Computed values

1T-niobium diselenide [No. 164], shear strain of +1.8% between the [11-20] and [0001] directions; BEEF-vdW (remark: without LO-TO splitting); highest zone-center phonon 297 cm⁻¹
Ga5IrLa [No. 123], same cell size and shape as LaCoGa5; HSE03 (remark: without LO-TO splitting); highest zone-center phonon 246 cm⁻¹